crystal	symmetry	functional	volume [Å3/atom]
hexagonal ZnIn	No. 194	DFT-LDA	20
cubic CaLuZn₄	No. 216	GGA-PBEsol	18